trigonal ordered Ba0.5Sr0.5PtAs (space group #164), neutral barium on the strontium site, 24-atom cell, from the pure elements by DFT (PBEsol) -> formation energy 0.26 eV
monoclinic ordered SnS1.5Se0.5 (space group #8), sheet, 2 layers by LDA (VWN) -> calculated lowest direct bandgap 0.901 eV